Simulation summary

Formula	System	Method	Atoms-in-molecules (AIM) charge of one boron atom 2.9 Å from the defect's center [e]	Atoms-in-molecules (AIM) charge of one nitrogen atom 3.0 Å from the defect's center [e]	Atoms-in-molecules (AIM) charge of one boron atom 3.0 Å from the defect's center [e]	Atoms-in-molecules (AIM) charge of one boron atom 3.1 Å from the defect's center [e]	Atoms-in-molecules (AIM) charge of one nitrogen atom 3.2 Å from the defect's center [e]	Atoms-in-molecules (AIM) charge of one boron atom 3.3 Å from the defect's center [e]
hexagonal boron nitride	O_N-Si_B, using measured cell parameters, net charge -2	DFT (r2SCAN)	2.29	-2.22	1.58	2.20	-2.20	2.21